Simulation summary

| Formula | Symmetry | Case | Functional | Remark | Result | observed |
|---|---|---|---|---|---|---|
| NbTaK2O6 | P4/mmm, no. 123 | - | PET-MAD-S 1.6 (machine-learned potential) | without LO-TO splitting | highest Γ-point phonon frequency 730 cm⁻¹ | - |
| SrH2 | Fm-3m | - | DFT-HSE06 | - | calculated VBM–CBM gap 1.8 eV | - |
| HgCdSeTe | R3m, no. 160 | 2 GPa | DFT-PBE | - | frequency of the lowest Γ-point optical mode (negative values denote imaginary frequencies) 21.25 cm⁻¹ | - |
| rutile-type ZrO2 | P42/mnm | - | r²SCAN+rVV10 | - | ΔEf -3.7 eV per atom | ZrO2 (phase not stated): formation enthalpy = -1101.3 kJ/mol, or -3.8047 eV/atom (298 K) |